Crystal & Space group & Method & Remark & Formation energy [eV per atom] \\
\hline
rhombohedral Ti3NiS6 & R-3, rhombohedral & WC & doubtful: it includes the strain energy of another functional's geometry & -1.31 \\
rhombohedral V4IrNi3 & R-3m, rhombohedral & r2SCAN & doubtful & -0.17 \\
B6NP5 & Pmm2 & HSE06 & - & -0.41 \\
tetragonal Sc3Cu2Zn & P4/mmm, tetragonal & SG4 & - & -0.29 \\